DFT results

With BEEF-vdW, we obtain for cubic indium tin selenide (In4SnSe4) in No. 205 a directionally averaged hole effective mass (harmonic mean) of 0.309 m0. With GGA-PBEsol, we obtain for Zr4Fe7Ge6 in Im-3m (+4.5% biaxial strain in the (001) plane) (remark: doubtful) a magnetic moment of 0.3 μB per atom. Calculations on trigonal VTiCSi in No. 164 with GGA-PBEsol yield a K0 of 197 GPa. With GGA-PBEsol, we obtain for rhombohedral Li-Ni compound LiNi5 in No. 155 (no spin) a calculated band-gap energy of 0.0 eV. With GGA-PBEsol, we obtain for tetragonal Mn-Pt-Zn compound MnPt5Zn4 in No. 123 an elastic stiffness c44 of 93.57 GPa, a VRH Poisson's ratio of 0.337, a longitudinal wave velocity of the polycrystalline aggregate of 4.429 km/s, a polycrystalline transverse sound velocity of 2.197 km/s and a ΘD (elastic) of 304.3 K. Calculations on Ti3CoPt2Si3 in P3m1 (+1% biaxial strain in the (0001) plane) with r²SCAN yield a length of lattice vector a of 4.037 Å, a unit-cell edge length c of 10.49 Å, a calculated density of 7.591 g/cc, a mean distance to the closest neighbouring atom of 2.470 Å, a d_min(Co–first shell) of 2.411 Å and a longest Co–neighbour distance in the first coordination sphere of 2.691 Å. Calculations on BaSr5ZrO8 in Immm with r2SCAN0 yield a calculated lowest direct band-gap energy E_dir of 5.791 eV. Calculations on cubic GeHfO3 in No. 221 (at 12 GPa) with HSE yield a length of lattice vector a of 3.997 Å, a calculated density of 7.779 g/cc, a mean distance to the closest neighbouring atom of 2.164 Å, a d_min(Ge–first shell) of 2.826 Å, a longest Ge–neighbour distance in the first coordination sphere of 2.826 Å and a volumetric change of -5.685 %. Calculations on hexagonal Ga2ZnSiO6 in No. 187 with r2SCAN+D3(BJ) yield a length of lattice vector a of 3.126 Å, a unit-cell edge length c of 12.21 Å, a calculated density of 5.286 g/cc, a mean distance to the closest neighbouring atom of 1.810 Å, a d_min(Zn–first shell) of 1.805 Å and a longest Zn–neighbour distance in the first coordination sphere of 1.805 Å. With PET-OMat-S (machine-learned potential), we obtain for tetragonal Nb-Pt compound NbPt8 in No. 139 a mean atomic volume of 16 Å³/atom. Calculations on trigonal manganese titanium antimonide (MnTiSb2) in No. 164 (on the lattice of MnHfSb2) with PET-OMat-S (machine-learned potential) yield an elastic stiffness c44 of 61.00 GPa, a VRH Poisson's ratio of 0.159, a longitudinal wave velocity of the polycrystalline aggregate of 3.867 km/s, a polycrystalline transverse sound velocity of 2.463 km/s and a ΘD (elastic) of 286.4 K. With r2SCAN+D3(BJ), we obtain for trigonal W2TaS2Se4 in No. 156 (at 2 GPa) a length of lattice vector a of 3.285 Å, a unit-cell edge length c of 19.11 Å, a calculated density of 8.634 g/cc, a mean distance to the closest neighbouring atom of 2.498 Å, a d_min(S–first shell) of 2.452 Å and a longest S–neighbour distance in the first coordination sphere of 2.456 Å. With r²SCAN, we obtain for cubic zinc copper aluminum oxide (ZnCuAl4O8) in No. 216 (at 4 GPa) a density of electronic states g(E) within roughly 0.4 eV on either side of the Fermi level of 0.221 states/eV per atom, a near-EF spin polarization of -98.02 % and a largest local spin magnetic moment μ_spin of 0.651 Bohr magnetons. With WC, we obtain for C14 Cr2Ti in No. 194 (-3% biaxial strain in the (0001) plane, other dimensions held) a calculated band-gap energy of 0.0 eV. Calculations on rhombohedral indium nickel fluoride (InNiF6) in No. 148 (spins alternating (0001) planes) with r²SCAN yield a magnetic moment of 0.0 μB per atom. Calculations on a two-dimensional crystal of cadmium bromide (CdBr2) with HSE yield an ionisation energy of 8.0 eV. With DFT-LDA, we obtain for trigonal rubidium manganese bismuth chloride (RbMnBiCl6) in No. 149 (remark: doubtful) an electron band mass of 6.90 m0. Calculations on BaIr2In5 in Immm with MACE-MPA-0 (machine-learned potential) yield a formation enthalpy of -0.3 eV/atom. With PET-MAD-S 1.6+D3(BJ) (machine-learned potential), we obtain for triclinic C16H22Br6F2N2Sn in No. 2 a formation enthalpy of -0.4 eV/atom. Calculations on SrTi3O7 in P21/m (-2% uniaxial strain along [100]) with r²SCAN yield an electron band mass of 1.80 m0. Calculations on rhombohedral Cd3Sn2Se3Te2 in No. 166 with PET-MAD-S 1.6 (machine-learned potential) yield a formation enthalpy of -0.5 eV/atom. Calculations on YSeS in Cm with GGA-PBEsol yield an electron band mass of 0.37 m0. With MACE-MPA-0 (machine-learned potential), we obtain for tetragonal Zr-Mo-Au compound Zr2MoAu in No. 123 an elastic stiffness c44 of 41.77 GPa, a VRH Poisson's ratio of 0.337, a longitudinal wave velocity of the polycrystalline aggregate of 4.305 km/s, a polycrystalline transverse sound velocity of 2.136 km/s and a ΘD (elastic) of 266.4 K. Calculations on bcc Sn (at 4.5 GPa) with vdW-DF2 yield a density of electronic states g(E) within roughly 0.2 eV on either side of the Fermi level of 0.645 states/eV per atom and an average electron speed at the Fermi level of 12.93 10⁵ m/s.